With r²SCAN+rVV10, we obtain for the reaction O-H* + Si(OMe)4 + H2O → O-Si(OMe)3* + MeOH + H2O (first ligand exchange) on α-cristobalite SiO2(101) with 4.9 single silanols per nm² (1.63 nm² cell) a slab HOMO energy vs. vacuum before reaction of -8.31 eV, an E<sub>LUMO</sub> − E<sub>vac</sub> of the slab before reaction of -1.60 eV, an ε<sub>HOMO</sub> of the product slab relative to the vacuum level after removal of any volatile product of -7.28 eV and an energy of the slab's lowest unoccupied state relative to the vacuum level after reaction and removal of any gas-phase product of -0.93 eV.